Calculated properties

Q: What does HSE06 give for monoclinic MgPb₂SnSe₃S (Pm) (remark: doubtful: the gap is so narrow that the bands may be inverted)?
A: The electron effective mass is 0.12 m_e.

Q: What does HSE06 give for tetragonal IrCoNi₂Si₂ (P4mm) (at the lattice parameters of IrPdNi₂Si₂)?
A: The largest spin moment on one atom is 1.808 μB.

Q: What does r2SCAN give for tetragonal Sc₃InN₄ (I4/mmm) ([001] axis strained uniaxially by -1%)?
A: The mean transverse strain is 0.263 %.

Q: What does HSE06 give for orthorhombic FrCs₃Br₄ (Cmmm) (-2.25% (010) biaxial strain)?
A: The computed smallest direct gap is 5.402 eV.